First-principles data

DD-r2SCAN gives the B_i defect in diamond cubic silicon (total magnetic moment 0 μB for q = +1 and 1 μB for q = 0) (remark: one charge is never the lowest (negative U); from an extrapolated curve; such values missed their lab check) a ΔE_rel at q = 0, initial geometry q = +1 of 0.67 eV and a Huang–Rhys factor for lattice relaxation after the charge-state change +1 → 0, evaluated in charge state 0 of 31.